DFT-r2SCAN run on SnCu₃ (I4/mmm), (100) surface plane, d_slab = 7.7 Å finished: work function Φ = 4.54 eV
r²SCAN+SOC run on W2IrRh (P4/mmm), (110) surface, 5.8 Å film finished: work function Φ = 4.68 eV
DFT-HSE06 run on Ta₂N (P3̄1m), (101̄1) surface plane, d_slab = 10.0 Å finished: work function Φ = 3.53 eV
vdW-DF2 run on IrO₃ (R3̄c), (112̄0) surface plane, d_slab = 9.6 Å finished: work function Φ = 6.68 eV
DFT (LDA) run on HfAg (P4/nmm), (001) surface, 19.6 Å film finished: work function Φ = 4.37 eV
DFT-PBEsol run on Pt₄Rh (R3̄m), (101̄1) surface plane, d_slab = 4.8 Å finished: work function Φ = 5.75 eV
r²SCAN+rVV10 run on AgNi₂Zr₂ (P4/mbm), (100) surface plane, d_slab = 10.5 Å finished: work function Φ = 3.68 eV
DFT-PBEsol run on CuPt₃Mn (Cmcm), (001) surface plane, d_slab = 3.9 Å (remark: not the ground state) finished: work function Φ = 5.34 eV
DFT-PBEsol run on NiAs-type AlP (P6₃/mmc), (101̄0) surface plane, d_slab = 15.5 Å finished: work function Φ = 5.72 eV
r²SCAN+SOC run on TiTaNbRu3 (P4mm), (110) surface, 6.5 Å film finished: work function Φ = 4.55 eV
DFT-PBEsol run on ScTi2Fe3 (P4/mmm), (101) surface, 11.2 Å film finished: work function Φ = 3.66 eV
HSE12 run on Hf4ZrC2N3 (C2/m), (100) surface, 14.0 Å film finished: work function Φ = 3.76 eV